First-principles data

Compound  Space group  Case  Theory  Result
CaTlSbCl6(11-20) surface  #149  3.5 Å thick film  HSEsol  calculated E_gap 3.2 eV
Zr6RuIn(10-10) surface  #148  11.7 Å thick film  HSE06  work function 3.6 eV
Zr2NbIn  P4/mmm  (110) surface, 7.5 Å film  r²SCAN+D3(BJ)  work function 4.2 eV
Ga5Al2P3As4  #1  substitutional Sn impurity at the Al site (Sn_Al) (next to 4 As), 1 out of 4  HSE06  calculated largest energy gap near the Fermi level 1.675 eV; calculated E_gap (HOMO-LUMO) 0.000 eV
CoPtSe4  -  neutral Co vacancy in a sheet, 36-atom cell  N12  work function 5.0 eV
La2PtN2  #69  -  WC  mean density of states in a window of roughly ±0.4 eV centred on E_F 0.204 states/eV per atom
Cs2RhF4Cl2(100) surface  #139  10.4 Å thick film  r²SCAN+D3(BJ)-ATM  E_surf 0.2 J m⁻²
Zr2Rh2Au  P4/mbm  -  r²SCAN+SOC  mean density of states in a window of roughly ±0.2 eV centred on E_F 0.659 states/eV per atom
Rb3CrF6  #225  -  PBEsol  magnetic moment per atom 0.3 μB/atom
KLi2Sb  #160  substitutional Bi impurity at the Sb site (Bi_Sb), 1 out of 8  PBEsol  cell parameter a 4.773 angstrom; lattice parameter c 18.19 angstrom; mean dopant–neighbour distance over the 6 closest atoms 2.819 angstrom; per-atom volume change ΔV/V_0 0.641 %
CaMg2S3  #164  -  HSE06  calculated E_gap 3.9 eV
MoWRu4Ni4  #38  -  r²SCAN  mass per unit volume 11.94 g/cm³; ⟨d_NN⟩ 2.580 angstrom; cell parameter a 3.731 angstrom; lattice parameter b 3.732 angstrom; lattice parameter c 18.36 angstrom; mean interatomic distance between molybdenum and its 12 nearest neighbouring atoms 2.670 angstrom